DFT results

r2SCAN with the RPA's correction run on TiScN2 (No. 166), neutral N vacancy defect finished: RPA-corrected nitrogen vacancy formation energy = 3.73 eV
r2SCAN with the RPA's correction run on Cr5N6 (No. 193), neutral N vacancy defect finished: RPA-corrected nitrogen vacancy formation energy = 1.59 eV
r2SCAN with the RPA's correction run on Ti3HfN4 (No. 221), neutral N vacancy defect finished: RPA-corrected nitrogen vacancy formation energy = 2.73 eV
r2SCAN+D4 with the RPA's correction run on HfLi2N2 (No. 164), neutral N vacancy defect finished: RPA-corrected nitrogen vacancy formation energy = 4.78 eV